{"compound": "MgCd6ZnSe8", "space_group": "I-4m2", "system": "neutral H interstitial, vs. pure elements, 32 atoms/cell", "method": "WC", "remark": "doubtful: it includes the strain energy of another functional's geometry", "formation enthalpy [eV]": 1.47}
{"compound": "Hf4SnGe", "space_group": "P4/mcc", "system": "neutral H interstitial, vs. pure elements, 24 atoms/cell", "method": "LDA", "remark": "doubtful: it includes the strain energy of another functional's geometry", "formation enthalpy [eV]": -1.41}
{"compound": "Y8SiAs4S3", "space_group": "R-3m", "system": "neutral antisite S on the As sublattice (site 1 of 2), vs. pure elements, 32 atoms/cell", "method": "MACE-MPA-0 (machine-learned potential)", "formation enthalpy [eV]": -0.94}
{"compound": "AuAgCuIn3", "space_group": "C2/m", "system": "neutral antisite Au on the Ag sublattice, vs. pure elements, 36 atoms/cell", "method": "r2SCAN+rVV10", "formation enthalpy [eV]": -0.35}
{"compound": "Ca2Ni2GaC", "space_group": "Immm", "system": "neutral Ca interstitial, 24-atom cell, from the pure elements", "method": "mBEEF", "remark": "doubtful: it includes the strain energy of another functional's geometry", "formation enthalpy [eV]": 2.89}
{"compound": "Ti6InBi", "space_group": "Amm2", "system": "neutral antisite In on the Ti sublattice (site 4 of 4), vs. pure elements, 32 atoms/cell", "method": "HSE06", "remark": "doubtful: it includes the strain energy of another functional's geometry", "formation enthalpy [eV]": 0.20}
{"compound": "ZrTa3V8", "space_group": "P3m1", "system": "neutral vacant vanadium site (site 3 of 4), vs. pure elements, 36 atoms/cell", "method": "WC", "remark": "doubtful: it includes the strain energy of another functional's geometry", "formation enthalpy [eV]": 2.70}
{"compound": "Ca6RhPt", "space_group": "Amm2", "system": "neutral vacant Ca site (site 1 of 4), vs. pure elements, 24 atoms/cell", "method": "r2SCAN+SOC", "remark": "doubtful: it includes the strain energy of another functional's geometry", "formation enthalpy [eV]": 2.05}
{"compound": "Nb5Mn", "space_group": "P4/mmm", "system": "neutral vacant Nb site (next to 4 Mn and 10 Nb), niobium-rich, 24 atoms/cell", "method": "r2SCAN+SOC", "remark": "doubtful: it includes the strain energy of another functional's geometry", "formation enthalpy [eV]": 3.74}
{"compound": "WMo3C4", "space_group": "Pmn21", "system": "neutral Mo-on-W antisite, 32-atom cell, from the pure elements", "method": "r²SCAN", "formation enthalpy [eV]": 0.03}
{"compound": "PbRu2O6", "space_group": "P-31m", "system": "neutral antisite Pb on the Ru sublattice, vs. pure elements, 27 atoms/cell", "method": "WC", "remark": "doubtful", "formation enthalpy [eV]": 1.56}
{"compound": "Cs2CuMnCl6", "space_group": "I4/mmm", "system": "neutral vacant Cs site, vs. pure elements, 30 atoms/cell", "method": "r2SCAN+rVV10", "remark": "doubtful", "formation enthalpy [eV]": 5.08}
{"compound": "Rb2VF4", "space_group": "I4/mmm", "system": "neutral F vacancy (next to 2 V), 28-atom cell, from the pure elements", "method": "PBEsol", "formation enthalpy [eV]": 6.12}
{"compound": "MgSc2Sn", "space_group": "P4/mmm", "system": "neutral antisite Mg on the Sc sublattice, vs. pure elements, 32 atoms/cell", "method": "r²SCAN", "formation enthalpy [eV]": 0.40}
{"compound": "La2Pt4GaAl3", "space_group": "P-4m2", "system": "neutral vacant Al site (5-fold site), vs. pure elements, 40 atoms/cell", "method": "HSE06", "remark": "doubtful: it includes the strain energy of another functional's geometry", "formation enthalpy [eV]": 2.35}
{"compound": "Zr3S", "space_group": "P1", "system": "neutral Ar interstitial, sulfur-rich, 32 atoms/cell", "method": "HSE06", "remark": "doubtful: it includes the strain energy of another functional's geometry", "formation enthalpy [eV]": 6.67}